formula  symmetry  case  method  remark  result
LiTlZnSe$_2$(010) surface  #12  slab thickness = 4.1 Å  HSE06  -  ionization potential (IP) 5.5 eV
Ga$_2$Al$_2$N$_3$As  #1  -  r²SCAN  -  DOS within ~0.4 eV of E$_F$ 0.040 states/eV per atom
Mg$_3$Y$_3$Au$_2$Ga  #189  -  GGA-PBEsol  doubtful  DOS within ~0.2 eV of E$_F$ 0.623 states/eV per atom
Mg$_3$Cd$_2$HgS$_6$  #156  lithium substitutional on mercury, on 1 of 4 sublattice sites  PET-OMat-S (machine-learned potential)  -  ΔE$_{sub}$ -1.7 eV